* Ga2BiSb in I-42d: r2SCAN+rVV10 crystal density 6.52 g cm⁻³, E<sub>compound</sub> − E<sub>competing</sub> phases 6 meV per atom, cohesive energy 2.95 eV per atom, total DOS at the Fermi energy 0.00 per eV per atom
* PON in #24: r2SCAN crystal density 2.71 g cm⁻³, E<sub>compound</sub> − E<sub>competing</sub> phases -56 meV per atom, cohesive energy 4.96 eV per atom
* V<sub>2</sub>CrMnSi in #19: r2SCAN crystal density 5.95 g cm⁻³, E<sub>compound</sub> − E<sub>competing</sub> phases 184 meV per atom, cohesive energy 4.35 eV per atom, total DOS at the Fermi energy 0.56 per eV per atom
* Sr2LaAlGe2O9 in C2/c: r2SCAN crystal density 4.44 g cm⁻³, E<sub>compound</sub> − E<sub>competing</sub> phases 37 meV per atom, cohesive energy 5.82 eV per atom
* ordered Mg<sub>0.5</sub>Hg<sub>0.5</sub>O in #166: r2SCAN crystal density 8.00 g cm⁻³, E<sub>compound</sub> − E<sub>competing</sub> phases -2 meV per atom, cohesive energy 3.65 eV per atom
* Mo<sub>2</sub>O<sub>5</sub> in #59: r2SCAN+U crystal density 4.69 g cm⁻³
* MgHgZnP<sub>2</sub> in #142: r2SCAN crystal density 5.50 g cm⁻³, E<sub>compound</sub> − E<sub>competing</sub> phases 152 meV per atom, cohesive energy 2.36 eV per atom
* Be<sub>3</sub>PdTe<sub>4</sub> in #115: r2SCAN+rVV10 crystal density 5.72 g cm⁻³, E<sub>compound</sub> − E<sub>competing</sub> phases 48 meV per atom, cohesive energy 3.66 eV per atom
* TiNb<sub>2</sub> in #164: r2SCAN+D4 crystal density 7.35 g cm⁻³, E<sub>compound</sub> − E<sub>competing</sub> phases 15 meV per atom, total DOS at the Fermi energy 1.37 per eV per atom
* Pd<sub>4</sub>AuO<sub>5</sub> in #84: r2SCAN crystal density 8.98 g cm⁻³, E<sub>compound</sub> − E<sub>competing</sub> phases 54 meV per atom, cohesive energy 3.85 eV per atom, total DOS at the Fermi energy 0.17 per eV per atom
* Hf<sub>2</sub>Te<sub>3</sub> in #148: r2SCAN+rVV10 crystal density 8.91 g cm⁻³, E<sub>compound</sub> − E<sub>competing</sub> phases 11 meV per atom, cohesive energy 5.08 eV per atom, total DOS at the Fermi energy 0.37 per eV per atom
* Lu<sub>2</sub>Ni<sub>2</sub>O<sub>7</sub> in #227: r2SCAN+U crystal density 8.45 g cm⁻³, E<sub>compound</sub> − E<sub>competing</sub> phases 33 meV per atom
* LuBi in #187: r2SCAN crystal density 10.32 g cm⁻³, E<sub>compound</sub> − E<sub>competing</sub> phases 253 meV per atom, total DOS at the Fermi energy 0.08 per eV per atom
* Be3SiO5 in P21: r2SCAN crystal density 3.02 g cm⁻³, E<sub>compound</sub> − E<sub>competing</sub> phases 71 meV per atom, cohesive energy 6.27 eV per atom
* Sc<sub>6</sub>SbO<sub>12</sub> in #148: r2SCAN crystal density 4.47 g cm⁻³, E<sub>compound</sub> − E<sub>competing</sub> phases 52 meV per atom, cohesive energy 6.48 eV per atom, total DOS at the Fermi energy 0.41 per eV per atom
* Li<sub>6</sub>CaBiSb<sub>2</sub> in #71, NM calculation: r2SCAN crystal density 3.87 g cm⁻³, cohesive energy 2.60 eV per atom, total DOS at the Fermi energy 0.31 per eV per atom
* PtSnSe in #61: r2SCAN+rVV10 crystal density 10.29 g cm⁻³, E<sub>compound</sub> − E<sub>competing</sub> phases 22 meV per atom, cohesive energy 4.73 eV per atom
* Nb4C3O2 in Cm: r2SCAN crystal density 6.80 g cm⁻³, E<sub>compound</sub> − E<sub>competing</sub> phases 210 meV per atom, cohesive energy 7.18 eV per atom, total DOS at the Fermi energy 0.25 per eV per atom
* KGeH3 in Pnma: r2SCAN crystal density 2.30 g cm⁻³, E<sub>compound</sub> − E<sub>competing</sub> phases -30 meV per atom, cohesive energy 2.53 eV per atom
* PdTe2 in P-3m1: optB86b-vdW crystal density 8.12 g cm⁻³, E<sub>compound</sub> − E<sub>competing</sub> phases -47 meV per atom, total DOS at the Fermi energy 0.50 per eV per atom [expt.: density 8.3 g/cm³ (Cd(OH)2 (C6) type, single crystal, X-ray density)]
* Cu<sub>3</sub>ScO<sub>6</sub> in #65: r2SCAN+U crystal density 5.41 g cm⁻³, E<sub>compound</sub> − E<sub>competing</sub> phases 123 meV per atom
* Zr<sub>3</sub>Pt<sub>3</sub>Sb<sub>4</sub> in #220: r2SCAN crystal density 10.59 g cm⁻³, E<sub>compound</sub> − E<sub>competing</sub> phases 65 meV per atom, cohesive energy 5.32 eV per atom
* TeO<sub>2</sub> in #62: r2SCAN crystal density 5.92 g cm⁻³, E<sub>compound</sub> − E<sub>competing</sub> phases 74 meV per atom, cohesive energy 3.63 eV per atom [expt.: TeO2 (P41212): density 5.75 g/cm³, cohesive energy 241.8 kcal/mol]
* Ba<sub>3</sub>Bi<sub>2</sub>O in #55: r2SCAN+rVV10 crystal density 6.67 g cm⁻³, E<sub>compound</sub> − E<sub>competing</sub> phases 25 meV per atom, cohesive energy 4.11 eV per atom
* Ta<sub>3</sub>As<sub>2</sub> in #139: r2SCAN+rVV10 crystal density 13.07 g cm⁻³, E<sub>compound</sub> − E<sub>competing</sub> phases 83 meV per atom, cohesive energy 6.71 eV per atom, total DOS at the Fermi energy 0.43 per eV per atom
* Ti<sub>2</sub>NbCN<sub>2</sub> in #186: r2SCAN crystal density 6.28 g cm⁻³, E<sub>compound</sub> − E<sub>competing</sub> phases 35 meV per atom, cohesive energy 6.97 eV per atom, total DOS at the Fermi energy 0.51 per eV per atom
* Ta<sub>3</sub>Al<sub>3</sub>C in #227: r2SCAN crystal density 10.45 g cm⁻³, E<sub>compound</sub> − E<sub>competing</sub> phases 49 meV per atom, cohesive energy 6.50 eV per atom, total DOS at the Fermi energy 0.39 per eV per atom
* Co3Mn7O11 in P21: r2SCAN+U crystal density 4.76 g cm⁻³, E<sub>compound</sub> − E<sub>competing</sub> phases 95 meV per atom
* MgAu<sub>2</sub>O<sub>4</sub> in #88: r2SCAN crystal density 9.66 g cm⁻³, E<sub>compound</sub> − E<sub>competing</sub> phases -17 meV per atom, cohesive energy 3.81 eV per atom
* LiBeSc2Ti4N7 in R3m: r2SCAN crystal density 4.65 g cm⁻³, E<sub>compound</sub> − E<sub>competing</sub> phases 70 meV per atom, cohesive energy 6.13 eV per atom, total DOS at the Fermi energy 0.29 per eV per atom
* LiCu2Si3P3S3 in P31m: r2SCAN crystal density 3.13 g cm⁻³, E<sub>compound</sub> − E<sub>competing</sub> phases 42 meV per atom, cohesive energy 4.07 eV per atom
* InSn in #109: PBEsol crystal density 7.25 g cm⁻³, E<sub>compound</sub> − E<sub>competing</sub> phases 32 meV per atom, total DOS at the Fermi energy 0.45 per eV per atom